Computed values

crystal & symmetry & system & theory & lattice parameter a [Å] & density [g/cm³] & mean nearest-neighbour distance [Å] & min. Mo–1NN distance [Å] & distance from Mo to its farthest first-shell neighbor [Å] \\
\hline
HfMo$_2$O$_8$ & No. 164 & under biaxial strain of -2.4% in the (0001) plane & HSE06+D3 & 5.685 & 4.629 & 1.765 & 1.691 & 1.768 \\